First-principles data

Formula  Symmetry  Method  Result
Ag2Al2TeSe3  Fmm2  HSE  mean distance from Te to its 4 nearest neighbours 2.700 Å
Cu2HgSiS2TeSe  No. 1  HSE  mean distance from Te to its 4 nearest neighbours 2.610 Å
Cu2Hg4Al2TeSe7  No. 6  r²SCAN  mean distance from Te to its 4 nearest neighbours 2.687 Å; mean distance from Se to its 4 nearest neighbours 2.560 Å
BeMg2Te2Se  No. 8  HSE  mean distance from Te to its 4 nearest neighbours 2.668 Å
Mg2Hg4S2TeSe3  No. 8  GGA-PBEsol  mean distance from Te to its 4 nearest neighbours 2.769 Å; mean distance from Se to its 4 nearest neighbours 2.637 Å
Cd4Hg4Se2TeS5  No. 8  r²SCAN  mean distance from Te to its 4 nearest neighbours 2.786 Å; mean distance from S to its 4 nearest neighbours 2.580 Å
Mg6Se4TeS  No. 8  r²SCAN  mean distance from Te to its 4 nearest neighbours 2.733 Å; mean distance from S to its 4 nearest neighbours 2.486 Å
Cu2HgSiTeS3  Cm  HSE  mean distance from Te to its 4 nearest neighbours 2.600 Å; mean distance from S to its 4 nearest neighbours 2.369 Å
Cd2Zn4S2Te3Se  No. 8  HSE  mean distance from Te to its 4 nearest neighbours 2.666 Å; mean distance from Se to its 4 nearest neighbours 2.512 Å
Sc4SbTe2S2  C2/m  r²SCAN  mean distance from Te to its 4 nearest neighbours 2.904 Å; mean distance from S to its 4 nearest neighbours 2.652 Å
Al4S4TeSe  Cm  r2SCAN+D3(BJ)  mean distance from Te to its 4 nearest neighbours 2.831 Å